Simulation summary

Formula; Space group; Method; Bulk modulus B0 [GPa]
Lu₄GeC₂; No. 166; r2SCAN+D4; 84
Rb2MoO4; Fd-3m; r2SCAN+rVV10; 44
Ba₅In₄Se₃; No. 139; r2SCAN; 34
K₁₉InSn(CN₂)₁₁; No. 1; r2SCAN+rVV10; 30
ZrPt₂; No. 62; r2SCAN; 204
KTa₃Si₆N₁₂; No. 189; r2SCAN+rVV10; 114
Cu₈Si; No. 139; r2SCAN; 166
LiCu; No. 129; r2SCAN+rVV10; 43
Ni3Al2; P-1; r2SCAN; 184
Tl5Cu4Sc10S20; P2/m; r2SCAN+rVV10; 54
LuZr₂TaPbC₃; No. 186; r2SCAN; 155
LiZr2N3; Immm; r2SCAN; 189